DFT results

HSE06 gives MgAl2Se4 (No. 121) a V/N of 25.3 Å^3/atom. PBEsol gives Ca6Ir6AlGa2 (No. 71) a V/N of 20.0 Å^3/atom. PBEsol gives Ce4TeSe3F4 (No. 107) a V/N of 19.7 Å^3/atom. PBEsol predicts that ordered Zr0.5Ti1.5Ge (No. 42) has a V/N of 16.7 Å^3/atom. r2SCAN+D3(BJ) predicts that KInI3 (R3) has a V/N of 43.4 Å^3/atom. r2SCAN gives BiGaO3 (No. 14) a V/N of 14.3 Å^3/atom. HSE06 predicts that TaNiPdAu (F222) has a V/N of 14.8 Å^3/atom. HSE06 predicts that CuBiO3 (No. 14) has a V/N of 14.0 Å^3/atom.